Simulation summary

In the lab, CoKF3 (Pm-3m) shows an ordered moment of 3.3 μB (perovskite, for Co). perovskite CoKF3 was studied in WC, where its largest atomic spin magnetic moment equals 2.511 Bohr magnetons.
Zn3CdS3Se in P3m1, no. 156 was studied in PBEsol, where its elastic constant C13 equals 44.69 GPa, its elastic constant C33 equals 131.2 GPa, its elastic constant C44 equals 21.29 GPa, its νH equals 0.332, its speed of sound (longitudinal, polycrystalline) equals 4.702 km/s and its transverse sound velocity vt of the polycrystalline aggregate equals 2.356 km/s.
Within HSE06, VZrSr2O6 in P4/mmm, no. 123 (+4.5% biaxial (001) strain at constant perpendicular cell length) (remark: doubtful: the run may have ended in a false, metastable or unconverged electronic or spin state) is found to have a largest atomic spin magnetic moment of 0.954 Bohr magnetons.
Within PBEsol, Ti2SiSn in P-6m2 is found to have a mean density of states in a window of roughly ±0.2 eV centred on EF of 0.813 states/eV per atom and a mean magnitude of the group velocity on the Fermi surface of 3.988 10⁵ m/s.